Au2SiS3 in Cmc21 | DFT-PBEsol | hole effective mass m_h* harmonically averaged over directions: 0.679 mₑ | G_H: 8.75 GPa | VRH Young's modulus: 22.06 GPa | Poisson's ratio (Voigt–Reuss–Hill average): 0.261 | polycrystalline P-wave velocity: 2.088 km s⁻¹
InGa4P2As3 in I-4m2 | DFT (LDA) (remark: doubtful: it includes the strain energy of another functional's geometry) | ΔH_f: -0.3 eV per atom